Computed values

BaCuSbSe3 in Pbam
functional: HSE06
calculated minimum direct energy gap: 1.60 eV
calculated E$_{g}$^SOC: 1.54 eV
calculated min. direct gap (incl. SOC): 1.54 eV

Mg-Pd-Al compound Mg$_{8}$Pd$_{2}$Al in C2/m
functional: r²SCAN
distance between the nearest magnesium and palladium atoms: 2.60 Å
distance between the nearest magnesium and aluminum atoms: 2.91 Å

Au7Al5 in C2/m
functional: r²SCAN
elastic tensor component C$_{44}$: 25.1 GPa
elastic tensor component C$_{55}$: 19.8 GPa
elastic tensor component C$_{66}$: 41.7 GPa
elastic tensor component C$_{15}$: -0.5 GPa
elastic tensor component C$_{25}$: 9.3 GPa
elastic tensor component C$_{35}$: 13.1 GPa

potassium lithium manganese bromide K$_{3}$LiMn$_{2}$Br$_{9}$ in P$\bar{3}$m1
functional: r2SCAN+U+rVV10
average K Bader charge: 0.89 e
average Li Bader charge: 0.91 e
average Mn Bader charge: 1.40 e
average Br Bader charge: -0.71 e

Zr$_{3}$C$_{2}$N in I4/mmm
functional: r²SCAN
interband ε$_{2}$ at 0.5 eV: 9.4
interband ε$_{2}$ at 0.75 eV: 7.8
interband ε$_{2}$ at 1 eV: 6.4
interband ε$_{2}$ at 1.25 eV: 5.8
interband ε$_{2}$ at 1.5 eV: 5.7
interband ε$_{2}$ at 2 eV: 6.7

Cr-Mn-Pd compound CrMn$_{3}$Pd$_{12}$ in P4/mmm
functional: r²SCAN
elastic tensor component C$_{11}$: 201 GPa
elastic tensor component C$_{12}$: 144 GPa
elastic tensor component C$_{13}$: 144 GPa
elastic tensor component C$_{33}$: 200 GPa
elastic tensor component C$_{44}$: 85.1 GPa
elastic tensor component C$_{66}$: 85.2 GPa

Pd2ZnAl4 in P4/mmm
functional: r²SCAN
average Pd Bader charge: -3.05 e
average Zn Bader charge: -0.23 e
average Al Bader charge: 1.58 e

CoIrZn6 in Pmm2
functional: r²SCAN
relative change in magnetic moment per unit volumetric strain, (dM/M)/(dV/V): 2.18
bulk modulus (K): 133 GPa

Hf2Ti5In5 in C2/m
functional: r²SCAN
magnetic moment: 0.00 μ_B/atom

Au$_{3}$SiBi in Pmn2$_{1}$
functional: r²SCAN
distance between the nearest gold and silicon atoms: 2.38 Å
distance between the nearest gold and bismuth atoms: 2.99 Å

La-Sc-In compound La$_{2}$ScIn in I4/mmm
functional: r²SCAN
DOS at E$_{F}$: 0.98 per eV per atom

Rb2GdIrO6 in Fm-3m
functional: r²SCAN
average Bader volume per Rb atom: 21.1 Å³
average Bader volume per Gd atom: 14.4 Å³
average Bader volume per Ir atom: 10.0 Å³
average Bader volume per O atom: 13.4 Å³